Calculated properties

| Crystal | Symmetry | measured | Functional | Formation energy [eV/atom] |
|---|---|---|---|---|
| Gd3Ga2 | P4/mbm | - | DFT-r2SCAN | -0.56 |
| (C2H8N)2(Br2)Br2 | P-1 | - | r²SCAN+rVV10 | -0.30 |
| Ba2MnIF5 | P2_1/m | - | DFT-r2SCAN | -3.41 |
| LiMn5O10 | Cm | - | r²SCAN+U | -1.89 |
| TiCr2Si6 | C222 | - | DFT-PBE | -0.38 |
| CuMn3Cr4O12 | Imm2 | - | DFT-r2SCAN | -2.02 |
| Cr3Pt | Cmcm | - | DFT-r2SCAN | -0.12 |
| AuCd | I2_13 | AuCd (phase not stated): formation enthalpy -9.28 kcal/mol, or -0.201 eV/atom (298.15 K) | DFT-r2SCAN | -0.21 |
| Mg2ThBr6 | P3m1 | - | r²SCAN+rVV10 | -1.69 |
| Sr2MgBi2 | Ibam | - | DFT-PBE | -0.77 |
| Sc3Ni7Si5 | Fmm2 | - | DFT-r2SCAN | -0.70 |
| KAuCl3 | C2/m | - | r²SCAN+rVV10 | -1.23 |